DFT results

DFT-r2SCAN run on Ca2Pd2CoNiP4 (C222) finished: mass density = 5.747 g/cm3, mean NN distance = 2.458 angstrom, length of lattice vector a = 5.674 angstrom, cell length b = 9.583 angstrom, unit-cell edge length c = 5.682 angstrom, mean bond length at the Ni site for 4-fold coordination = 2.388 angstrom